Calculations on the reaction Pb* + F* + SiI4(g) → PbI* + SiFI3(g) at a top Pb atom (originally bonded to 7 F) on β-PbF2 (111) surface (1.35 nm^2 surface supercell) with HSE06-D3(BJ)//r2SCAN+rVV10 (remark: not checked against measurements; may include a rearrangement of the surface) yield a reaction energy of the ligand's uptake of -1.07 eV.
With rev-vdW-DF2//r2SCAN+rVV10, we obtain for the reaction HfH3* + F* + SiH4(g) → HfH4* + SiH3F(g) at the added Hf atom (originally bonded to 6 F) on (100) HfF4 with one additional HfF4 unit (1.52 nm^2 surface supercell) (remark: not checked against measurements) a reaction energy of the ligand's uptake of 0.10 eV.
Calculations on the reaction Sn(OCH3)2* + F* + CH3OH(g) → Sn(OCH3)3* + HF(g) at a top Sn atom (originally bonded to 5 O and 1 F) on fluorine-terminated rutile SnO2(110) at 9.3 F nm⁻² (1.29 nm^2 surface supercell) with r2SCAN+rVV10 (remark: not checked against measurements; a state may be metastable; sensitive to the slab's thickness; the last uptake includes an O atom's return to its site) yield a reaction energy of the ligand's uptake of 1.31 eV.
Calculations on the reaction SnI2* + F* + SiI4(g) → SnI3* + SiFI3(g) at a top Sn atom (originally bonded to 6 F) on (001)-oriented SnF4 surface (1.65 nm^2 surface supercell) with ωB97M-V//r2SCAN+rVV10 (remark: not checked against measurements; a state may be metastable) yield a reaction energy of the ligand's uptake of -0.46 eV.